Calculated properties

GdZnInSe3 (Cmcm) | r²SCAN+rVV10 | ⟨μ$_{spin}$(Gd)⟩ including induced moments: 7 μ_B